orthorhombic MnCoNi₄ (Pmm2), at a pressure of 5 GPa
functional: r2SCAN
N(E) within ~0.2 eV of E_F: 0.824 states/eV per atom
spin polarization around the Fermi energy: -63.81 %
largest local magnetic moment (spin contribution): 3.590 μ_B

trigonal Hf₃S₃Se₂Te (P3m1), +2.25% (0001) biaxial strain, out-of-plane dimension fixed
functional: r²SCAN+D3(BJ)
mean NN distance: 2.640 Å
min. Se–1NN distance: 2.680 Å
longest Se–neighbour distance in the first coordination sphere: 2.682 Å

monoclinic PNO₂F₆ (C2/m), at a pressure of 3 GPa
functional: r²SCAN+D3(BJ)
remark: without LO-TO splitting
highest phonon wavenumber at q = 0 (without LO–TO splitting): 2449 cm⁻¹

HfMoSn2S8 (C2/m), -0.75% biaxial strain in the (010) plane
functional: PBEsol+DMFT
maximum long-time d-shell magnetic moment in the paramagnetic phase: 1.140 μ_B
largest unscreened (instantaneous) d-shell local moment: 2.035 μ_B

tetragonal Ga₂Te₅ (I4/m), +1.5% [100] uniaxial strain
functional: r2SCAN
remark: without LO-TO splitting
highest phonon wavenumber at q = 0 (without LO–TO splitting): 233 cm⁻¹

tetragonal TaRh (P4/mmm)
functional: M06-SX
computed band gap E_g: 0.00 eV
measured: TaRh (phase not stated): band gap = 0 eV (a metal, no gap)

YSc2Ni3 (P4/mmm), on the lattice of YSc2Pd3
functional: PBEsol
room-temperature resistivity: 21.1 μΩ cm

monoclinic Sr₂InSbO₆ (C2/m)
functional: MACE-MPA-0 (machine-learned potential)
G_H: 61.34 GPa
isotropic Young's modulus in the Voigt–Reuss–Hill (VRH) scheme: 159.2 GPa
Poisson's ratio ν_H in the Hill approximation: 0.297
longitudinal sound speed in the polycrystalline material: 5.924 km s⁻¹
v_t (polycrystal): 3.180 km s⁻¹
θ_D^el: 439.7 K

orthorhombic TaSi₇C₂Ge₆ (Imm2)
functional: PBEsol
N(E) within ~0.4 eV of E_F: 0.250 states/eV per atom

tetragonal GeTe (I4/m)
functional: rVV10
remark: doubtful: the gap is so narrow that the bands may be crossed or inverted
computed lowest direct bandgap: 0.027 eV

trigonal HfPtSSe₃ (P3m1), +4.5% (0001) biaxial strain, out-of-plane dimension fixed
functional: r²SCAN+D3(BJ)
computed band gap E_g: 0.76 eV

trigonal RhPI₂ (P3m1)
functional: r²SCAN+rVV10
computed band gap E_g: 0.00 eV